transition-state theory on ωB97M-V//r2SCAN+rVV10 gives the reaction MoO2Cl2 → MoO2Cl* + Cl* at a full inhibitor layer of acetylacetone (enol) (bound by Hacac + OH* → C5H7O2* + H2O; 3.3 per nm²), less one molecule per cell, on a-HfO2 slab with 6.7 surface OH per nm² (10 Pa gas pressure, 1.19 nm² cell) (remark: not checked against measurements; from a constrained structure, not a true saddle; one patch of a glass that a learned potential made; the top may be a constrained point on the way into the layer; with estimated vibrations) a log10 of the surface reaction rate constant relative to the adsorbed state, k in s⁻¹, T = 400 °C of 2.4.